DFT results

We ran r²SCAN+rVV10 on a V_Hg^0 center in HgBeS2 in #160 (28-atom supercell, referenced to the pure elements) and found that its defect formation energy is 1.57 eV.
We ran TM on a neutral Au vacancy in Au3Ag7Al in P3 (33-atom cell, from the pure elements) (remark: doubtful: it includes the strain energy of another functional's geometry) and found that its defect formation energy is 1.37 eV.
We ran PET-OMAD-S (machine-learned potential) on a H_i^0 center in W5Nb3 in #229 (32-atom host supercell, Nb-rich regime) and found that its defect formation energy is 0.13 eV.
We ran PET-OMAD-S (machine-learned potential) on a Cu_Au^0 center in Cu4AuZr in #216 (24-atom supercell, referenced to the pure elements) and found that its defect formation energy is 1.02 eV.
When a V_Te^0 center (site 2 of 2) in BiIn4Te3 in #139 (32-atom supercell, referenced to the pure elements) is calculated with HSE06 hybrid DFT (remark: doubtful: it includes the strain energy of another functional's geometry), the defect formation energy is 1.56 eV.
We ran MS0 on a S_i^0 center in ordered Mg0.4Zn0.6S in #44 (30-atom supercell, referenced to the pure elements) (remark: doubtful: it includes the strain energy of another functional's geometry) and found that its defect formation energy is 1.82 eV.
When a neutral In vacancy in Ca4Au5In in P4/mmm (40-atom cell, from the pure elements) is calculated with DFT (PBEsol), the defect formation energy is 0.82 eV.
We ran DFT (PBEsol) on a neutral C vacancy (site 3 of 4) in W3MoC2 in P2/m (36-atom cell, from the pure elements) and found that its defect formation energy is 0.80 eV.